Computed values

PBEsol on HSE06 geometries predicts that Ag on Si's site in 3C-SiC (F-43m) (3C polytype, charge -1, spin 1, about C3v symmetry, nucleus: Si with 4 C at 1.82 to 1.89 Å, 1.82 Å from the atom with the most spin, mean of 3 alike) (remark: the isotropic part lacks core polarization) has an isotropic ²⁹Si hyperfine coupling a of 6.58 MHz and an axial ²⁹Si hyperfine coupling b (A∥ = a + 2b) of 0.10 MHz. DD-PBE0 on HSE06 geometries predicts that a defect pair of a substitutional Sn impurity at the Si site and a substitutional Sn impurity at the Si site in α-quartz silicon dioxide (P3₂21) (charge -1, spin 1/2, about C1 symmetry, nucleus: Si with 4 O at 1.59 to 1.62 Å, 4.89 Å from the atom with the most spin) (remark: a lower, rearranged state exists; the isotropic part lacks core polarization) has an isotropic ²⁹Si hyperfine coupling a of -20.5 MHz and an axial ²⁹Si hyperfine coupling b (A∥ = a + 2b) of -1.38 MHz. DD-PBE0 on HSE06 geometries gives S on Si's site in diamond cubic Si (Fd-3m) (charge +1, spin 1/2, about Td symmetry, nucleus: Si with 4 Si at 2.35 to 2.36 Å, 4.5 Å from the atom with the most spin, mean of 6 alike) (remark: the isotropic part lacks core polarization) an isotropic ²⁹Si hyperfine coupling a of -3.63 MHz and an axial ²⁹Si hyperfine coupling b (A∥ = a + 2b) of 0.07 MHz.